DFT results

As measured, ZnO (P63mc) has an ionisation energy of 7.47 eV. HSE gives the (110) ZnO surface [No. 108] (9.0 Å film) an E_vac − E_VBM of 6.9 eV.
vdW-DF2 predicts that a nanosheet of Li2HfCl6 [No. 148] (3 layers) has an E_vac − E_VBM of 8.5 eV.
HISS gives the (100) BaPdO3 surface [No. 12] (9.7 Å film) an E_vac − E_VBM of 5.7 eV.
r²SCAN predicts that a nanosheet of HfSn4SSe9 (remark: doubtful) has an E_vac − E_VBM of 6.2 eV.
HSE predicts that the (11-20) surface of In4GaAs5 [R3m] (4.2 Å film) has an E_vac − E_VBM of 5.5 eV.
HSE gives the (010) Bi3AsSe3 surface [No. 11] (10.5 Å film) an E_vac − E_VBM of 5.0 eV.
r²SCAN predicts that the (100) Na2TlPO4 surface [No. 121] (14.1 Å film) has an E_vac − E_VBM of 5.9 eV.
HSEsol gives the (010) AgHg2InS4 surface [No. 8] (10.3 Å film) an E_vac − E_VBM of 6.3 eV.